Calculated properties

Crystal; Case; Theory; Remark; Apparent activation energy relative to the separated reactants [eV]; Reaction barrier from the adsorbed state [eV]; Reaction energy to the adsorbed products, relative to the separated reactants [eV]
amorphous SiO2 with 4.1 OH per nm²; "reaction O-[C5H15N2Si]* + MoO2Cl2 → O-MoOCl2(O[C5H15N2Si])* at a full inhibitor layer of tris(dimethylamino)(methyl)silane (bound by SiMe(NMe2)3 + H* → SiC5H15N2* + C2H7N; 1.4 per nm²), less one molecule per cell,, 1.45 nm² cell"; optB88-vdW//r²SCAN+rVV10; "not checked against measurements; one patch of a glass that a learned potential made; the slab has a lower form"; 1.26; 2.16; -0.16